Simulation summary

PBEsol gives the band of the bend of OH bonded to Hf and Si (one mode per cell) at the reacting site after the step O-HfCl3* + H2O2 → O-HfCl2(OOH)* + HCl (earlier: HfCl4 binds at O-H and loses Cl as HCl) on α-cristobalite SiO2(101) with 4.9 single silanols per nm² (1.6 nm² cell) (remark: not checked against measurements; the product may have lower forms; rough, from few k-points) an infrared intensity per cell, sum of the two in-plane polarizations of 87 km/mol.